Calculated properties

Task: estimate the DFT (PBEsol) result for the (0001) surface of SnGe (R-3m) (7.1 Å film, hydrogen-capped).
Answer: EA 4.46 eV